Computed values

r²SCAN predicts that a hydroxyl's H at interstitial H (charge +1) in amorphous InGaZnO4 (cooled at 270 K/ps) (remark: such values missed their lab check, which had only other elements; a learned potential made the glass; some sites include a lasting rearrangement of the glass) has a ²H C_Q magnitude (mean of 32 sites) of 0.246 MHz, a smallest absolute ²H quadrupole coupling constant C_Q among 32 sites of 0.130 MHz, a maximum magnitude of the ²H quadrupolar coupling constant C_Q over 32 sites of 0.306 MHz, a standard deviation (1σ) of the magnitude of the ²H quadrupolar coupling constant C_Q over 32 sites of 0.049 MHz, a ²H C_Q magnitude (mean of the 6 sites on O bonded to 2 In and 1 Zn) of 0.253 MHz and a ²H C_Q magnitude (mean of the 4 sites on O bonded to 1 In and 1 Ga) of 0.238 MHz.